HSE06 predicts that Lu3In3Te5Se [Cm] has an energy of mixing from LuInSe2 and LuInTe2 in the R3m structure of 1.420 meV/atom.